First-principles data

Crystal & System & Method & Remark & Transition-state O–H bond length for the bond being broken [Å] & Forming O-H bond distance at the TS [Å] & Imaginary frequency of the transition state (magnitude, rigid slab) [cm^-1] & q$_{Bader}$(ads) at the TS [e] & Zero-point energy correction to the forward activation energy [eV] \\
\hline
acac(ads) + CH$_{3}$OH(ads) → Hacac(ads) + CH$_{3}$O(ads) on Rh(100) & Hacac: acetylacetone (enol), acac: acetylacetonate & rev-vdW-DF2 & close to its periodic image, so may depend on the cell's size & 1.26 & 1.19 & 783 & -0.94 & -0.11 \\